DFT results

Calculations on Y$_{4}$S$_{3}$Te$_{3}$ (R3m) with PET-OMat-S (machine-learned potential) (remark: doubtful: it includes the strain energy of another functional's geometry) yield a formation energy of -1.65 eV/atom. Calculations on FeOCl-type ZrNBr (in the ZrNI lattice) with PBE+D3(BJ) yield a static dielectric constant of 17.8. Calculations on AlB2-type ScB$_{2}$ (P = 6 GPa) with r2SCAN yield a density of states within about 0.2 eV of the Fermi level of 0.274 states/eV per atom and a mean Fermi velocity of 6.393 10⁵ m/s. With PBE, we obtain for Fe$_{3}$Mn (P4/mmm) a formation energy of 0.07 eV/atom.